Computed values

compound  case  functional  smallest-magnitude principal value of the ¹⁷O hyperfine tensor [MHz]  ¹⁷O HFC principal value A_ii (second largest in magnitude) [MHz]  ¹⁷O A-tensor eigenvalue of largest magnitude [MHz]  A_iso^core(¹⁷O) [MHz]
monoclinic hafnium oxide  aluminum-tungsten pair (Al(Hf)–W(Hf)), charge 0, spin 1/2, about C1 symmetry, nucleus: O with 1 W at 1.99 Å and 2 Hf at 2.09 to 2.15 Å, 1.99 Å from the atom with the most spin  HSE06 hybrid DFT  2.97  4.46  -10.3  1.72